DFT results

Co3N (tricobalt nitride) (space group P6322, No. 182) by r²SCAN+DMFT at 600 K with a fixed double counting, paramagnetic, with an assumed rate for phonons => electrical resistivity at 600 K from dynamical mean-field theory 78 μΩ cm, paramagnetic DMFT Seebeck coefficient at 600 K 1 μV/K
Mn3Ta (space group P3m1, No. 156) by r²SCAN+DMFT at 600 K with a fixed double counting, paramagnetic, with an assumed rate for phonons => electrical resistivity at 600 K from dynamical mean-field theory 105 μΩ cm, DFT+DMFT thermopower S(600 K) -4.3 μV/K
Th6Mn23-type Fe23Lu6 by r²SCAN+DMFT at 600 K with a fixed double counting, paramagnetic, with an assumed rate for phonons => electrical resistivity at 600 K from dynamical mean-field theory 126 μΩ cm, paramagnetic DMFT Seebeck coefficient at 600 K -13 μV/K
O13Sr5Ti5 (space group P-1, No. 2) by r²SCAN+DMFT at 600 K, paramagnetic, with an assumed rate for phonons (remark: with mostly assumed scattering) => electrical resistivity at 600 K from dynamical mean-field theory 402 μΩ cm
IrO4Sn (space group Cmmm, No. 65) by r²SCAN+DMFT at 600 K, paramagnetic, with an assumed rate for phonons => electrical resistivity at 600 K from dynamical mean-field theory 1225 μΩ cm
Fe6Ga2B (space group P-62m) by r²SCAN+DMFT at 600 K with a fixed double counting, paramagnetic, with an assumed rate for phonons => electrical resistivity at 600 K from dynamical mean-field theory 135 μΩ cm, paramagnetic DMFT Seebeck coefficient at 600 K -4 μV/K
Dy3Ga6Pt5 (space group Pmmn, No. 59) by r²SCAN+DMFT at 600 K with a fixed double counting, paramagnetic, with an assumed rate for phonons (remark: with mostly assumed scattering) => electrical resistivity at 600 K from dynamical mean-field theory 48 μΩ cm, DFT+DMFT thermopower S(600 K) 6.8 μV/K
WFe2 (space group P63/mmc) by r²SCAN+DMFT at 600 K with a fixed double counting, paramagnetic, with an assumed rate for phonons => electrical resistivity at 600 K from dynamical mean-field theory 59.4 μΩ cm
CoSc2Zn (space group Fm-3m, No. 225), double counting: fixed, bands: r2scan, kelvin: 600 by r²SCAN+DMFT at 600 K with a fixed double counting, paramagnetic, with an assumed rate for phonons (remark: with mostly assumed scattering) => electrical resistivity at 600 K from dynamical mean-field theory 38 μΩ cm, DFT+DMFT thermopower S(600 K) -8 μV/K
MnCo2Ga3 (space group P4/mmm) by r²SCAN+DMFT at 600 K with a fixed double counting, paramagnetic, with an assumed rate for phonons => electrical resistivity at 600 K from dynamical mean-field theory 147 μΩ cm, paramagnetic DMFT Seebeck coefficient at 600 K 0.0 μV/K
CoGaHf (space group P-62m, No. 189) by r²SCAN+DMFT at 600 K with a fixed double counting, paramagnetic, with an assumed rate for phonons (remark: with mostly assumed scattering) => electrical resistivity at 600 K from dynamical mean-field theory 83 μΩ cm, DFT+DMFT thermopower S(600 K) -12.2 μV/K
V4MoMn (space group P4/mmm) by r²SCAN+DMFT at 600 K with a fixed double counting, paramagnetic, with an assumed rate for phonons (remark: with mostly assumed scattering) => electrical resistivity at 600 K from dynamical mean-field theory 19.7 μΩ cm, paramagnetic DMFT Seebeck coefficient at 600 K -20 μV/K
CsCl-type MnNi by r²SCAN+DMFT at 600 K with a fixed double counting, paramagnetic, with an assumed rate for phonons => electrical resistivity at 600 K from dynamical mean-field theory 105 μΩ cm
C14 Laves phase Fe2Nb by r²SCAN+DMFT at 600 K with a fixed double counting, paramagnetic, with an assumed rate for phonons => electrical resistivity at 600 K from dynamical mean-field theory 74 μΩ cm
CaFe6Ga6 (space group Immm, No. 71) by r²SCAN+DMFT at 600 K with a fixed double counting, paramagnetic, with an assumed rate for phonons => electrical resistivity at 600 K from dynamical mean-field theory 151 μΩ cm, paramagnetic DMFT Seebeck coefficient at 600 K -6 μV/K
Co5GeMn6 (space group Cmmm, No. 65) by r²SCAN+DMFT at 600 K with a fixed double counting, paramagnetic, with an assumed rate for phonons => electrical resistivity at 600 K from dynamical mean-field theory 142 μΩ cm, paramagnetic DMFT Seebeck coefficient at 600 K 3 μV/K
Fe3Mn5 (space group Cmmm, No. 65) by r²SCAN+DMFT at 600 K with a fixed double counting, paramagnetic, with an assumed rate for phonons => electrical resistivity at 600 K from dynamical mean-field theory 63.2 μΩ cm, paramagnetic DMFT Seebeck coefficient at 600 K -1 μV/K
Fe7Zr2 (space group C2/m, No. 12) by r²SCAN+DMFT at 600 K with a fixed double counting, paramagnetic, with an assumed rate for phonons => electrical resistivity at 600 K from dynamical mean-field theory 95 μΩ cm
B6Co12Dy (space group R-3m, No. 166) by r²SCAN+DMFT at 600 K with a fixed double counting, paramagnetic, with an assumed rate for phonons (remark: with mostly assumed scattering) => electrical resistivity at 600 K from dynamical mean-field theory 74 μΩ cm
Mn3Co4Si (space group I4/mmm) by r²SCAN+DMFT at 600 K with a fixed double counting, paramagnetic, with an assumed rate for phonons => electrical resistivity at 600 K from dynamical mean-field theory 172 μΩ cm, paramagnetic DMFT Seebeck coefficient at 600 K 11 μV/K
CoCrGe (space group P63/mmc, No. 194) by r²SCAN+DMFT at 600 K with a fixed double counting, paramagnetic, with an assumed rate for phonons => electrical resistivity at 600 K from dynamical mean-field theory 124 μΩ cm, DFT+DMFT thermopower S(600 K) 6.8 μV/K
MnFe2Ga3 (space group C2/m), double counting: fixed, bands: r2scan, kelvin: 600 by r²SCAN+DMFT at 600 K with a fixed double counting, paramagnetic, with an assumed rate for phonons => electrical resistivity at 600 K from dynamical mean-field theory 165 μΩ cm, paramagnetic DMFT Seebeck coefficient at 600 K -2 μV/K
YCo3Ga2 (space group P6/mmm) by r²SCAN+DMFT at 600 K with a fixed double counting, paramagnetic, with an assumed rate for phonons (remark: with mostly assumed scattering) => electrical resistivity at 600 K from dynamical mean-field theory 67 μΩ cm
MnPdSb6 (space group C2/m) by r²SCAN+DMFT at 600 K with a fixed double counting, paramagnetic, with an assumed rate for phonons => electrical resistivity at 600 K from dynamical mean-field theory 193 μΩ cm, DFT+DMFT thermopower S(600 K) 10.1 μV/K
CoMn3Si4 (space group R3, No. 146) by r²SCAN+DMFT at 600 K with a fixed double counting, paramagnetic, with an assumed rate for phonons (remark: with mostly assumed scattering) => electrical resistivity at 600 K from dynamical mean-field theory 201 μΩ cm
Sr4Cu3Mn2O4S4 (space group Ibam) by PBEsol+DMFT at 600 K, paramagnetic, with an assumed rate for phonons => electrical resistivity at 600 K from dynamical mean-field theory 1944 μΩ cm, DFT+DMFT thermopower S(600 K) -4.7 μV/K
Fe8Hf3Zn (space group R3m, No. 160) by r²SCAN+DMFT at 600 K with a fixed double counting, paramagnetic, with an assumed rate for phonons => electrical resistivity at 600 K from dynamical mean-field theory 115 μΩ cm
La4Ni3O10 (space group Cmce) by r²SCAN+DMFT at 600 K, paramagnetic, with an assumed rate for phonons => electrical resistivity at 600 K from dynamical mean-field theory 548 μΩ cm, DFT+DMFT thermopower S(600 K) -23.1 μV/K
BCo3GdZn (space group P6/mmm, No. 191) by r²SCAN+DMFT at 600 K with a fixed double counting, paramagnetic, with an assumed rate for phonons (remark: with mostly assumed scattering) => electrical resistivity at 600 K from dynamical mean-field theory 44.6 μΩ cm, paramagnetic DMFT Seebeck coefficient at 600 K -42 μV/K
AlErFe (space group Amm2, No. 38) by r²SCAN+DMFT at 600 K with a fixed double counting, paramagnetic, with an assumed rate for phonons => electrical resistivity at 600 K from dynamical mean-field theory 148 μΩ cm
defect pyrochlore CsO6W2 by r²SCAN+DMFT at 600 K, paramagnetic, with an assumed rate for phonons => electrical resistivity at 600 K from dynamical mean-field theory 658 μΩ cm, DFT+DMFT thermopower S(600 K) -84.2 μV/K
Gd2Fe17C3 (space group R-3m) by r²SCAN+DMFT at 600 K with a fixed double counting, paramagnetic, with an assumed rate for phonons => electrical resistivity at 600 K from dynamical mean-field theory 105 μΩ cm, paramagnetic DMFT Seebeck coefficient at 600 K -1 μV/K